regular C-C bond with added NH near the interface of SiO2 on the polar faces of 4H-SiC (model 4), depth 1.1 Å in the 4H-SiC, SiO2 on Si-face (0001), interface 1 by HISS (remark: one site in one model; the defect moves or rebonds away from this site; a lower structure may be missing; its depth differs with its charge; not checked against measurements) -> energy released on binding a free NH radical (positive if bound), charge +1 throughout 4.97 eV
beryllium segregated at the Mo(001)∥TiN(001) coincidence interface, most favorable segregation site, 1 solute per 0.79 nm², supercell with 8:9 surface cells, rotation angle 45°, in-plane strains in TiN of -0.7% and -0.7% by r²SCAN (remark: an idealized interface, with no sites tried inside the TiN) -> shortest Be–Mo interatomic distance involving the solute 2.53 Å, shortest Be–Ti interatomic distance involving the solute 2.60 Å, net atomic charge of the Be solute (Bader) 0.46 e, Voronoi cell volume of the Be solute 14.0 Å^3
extra O atom at an interstitial site near the amorphous SiO2/amorphous InGaZnO4 interface, depth 4.7 Å in a-InGaZnO4 from interface 1, coordination: 1 In + 1 O + 1 Zn (q = +2), 1 Ga + 1 In + 1 Zn (q = -2) by HSE06 (remark: one site in one model) -> net spin moment, q = +2 0.00 μ_B, nearest-neighbor distance of the O atom, to O, charge state +2 1.455 Å, IAO atomic charge of O for the defect in charge state +2 -0.54 e
scission of surface-bound OC(O)CC(O)O into surface-bound CC(O)O and CO2 on Ir(100) by harmonic transition-state theory on optB88-vdW//rev-vdW-DF2 (remark: the same calculation in rev-vdW-DF2 missed its lab check on barriers) -> lg(k_fwd/s⁻¹) at 200 °C 1.6, lg(k_fwd/s⁻¹) at 300 °C 3.7, lg(k_fwd/s⁻¹) at 400 °C 5.2, log10 of the reverse rate constant in s⁻¹ at 300 °C, per site at unit coverages 6.7
AuAl2 (Fm-3m), Os on Au's site by RPBE on r2SCAN geometries (remark: not checked against measurements) -> defect formation energy of dissolved Os, chemical potentials fixed by bulk Os and bulk Au 0.36 eV
cubic rocksalt (B1) Zn0.67Mg0.33O with 4.17% calcium substitution on the cation sublattice, cell and ions relaxed to zero stress, single Zn30Mg16Ca2O48 SQS cell by PBEsol (remark: not checked against measurements) -> a-axis length 4.270 Å
monoclinic-phase (P21/c) ZrO2 (001) capacitor with shorted N-terminated TiN(111) top and bottom electrodes, 8 cation planes thick, clamped to the polar phase's lattice, twofold axis a along the polar phase's long axis, rock-salt TiN strained to fit the film, abrupt single-domain model by r2SCAN+rVV10 (remark: not checked against measurements; the film didn't stay uniform, so its phase and any polarization are only the starting ones; an electrode reconstructed; an electrode reconstructed in the reference capacitor) -> E(capacitor) − E(same capacitor, polar film) -19 meV per formula unit
H at an interstitial site in amorphous In-W oxide (In:W = 5:1 at. ratio), realization no. 2 of the 165-atom cell, electron chemical potential at the CBM, atomic reference ½H2 by DD-PBE0 (remark: a learned potential made the glass; not checked against measurements; includes a lasting rearrangement of the glass) -> formation energy of a hydroxyl with two nearby trapped electrons at the most stable site in charge state -1 -0.71 eV
α-cristobalite SiO2(101) with 4.9 single silanols per nm², N atom (in H3N2Ni; bonded to H, N and Ni; accepting an H bond from O) of the adsorbed product of the step O-Ni(acac)* + N2H4 → O-Ni(NHNH2)* + Hacac (earlier: Ni(acac)2 binds at O-H and loses acac as Hacac), coverage 0.61 per nm² by PBEsol ΔSCF on r2SCAN+rVV10 geometries (remark: not checked against measurements; the product may have lower forms) -> N 1s CLS vs. the N site with 2 H and one N as bonded neighbors in gas-phase N2H4 0.03 eV
clean Ge(001)-2×1, band of the bend of SiH bonded to two Cl and Ge (the lower in wavenumber of 2 such; one mode per cell) at the reacting site after the step SiH2Cl2(g) → SiHCl2* + H* (at the two atoms of one dimer (bare Ge and bare Ge)), 2.6 nm² cell by rev-vdW-DF2 (remark: the product may have lower forms) -> harmonic normal-mode frequency 700 cm^-1
the reaction H2O* + I* → HI* + OH* on Al-terminated NiAl(100) by harmonic transition-state theory on optB88-vdW//rev-vdW-DF2 (remark: the same calculation in rev-vdW-DF2 missed its lab check on barriers; no saddle was found on the path) -> log10 of the reverse rate constant in s⁻¹ at 300 °C, per site at unit coverages 13.0
monoclinic hafnium oxide (P2_1/c, #14), substitutional tantalum impurity at the hafnium site complexed with a substitutional carbon impurity at the oxygen site, charge -1, on the O site with 4 Hf at 2.14 to 2.25 Å, atom: Ta with 1 C at 1.96 Å and 6 O at 2.02 to 2.28 Å, part of the defect by r²SCAN -> ground-state Bader charge of Ta 2.65 e